PET-OMat-S (machine-learned potential) gives monoclinic Ta₂Te₄Ti [C2/m, monoclinic] a formation enthalpy of -0.43 eV atom⁻¹.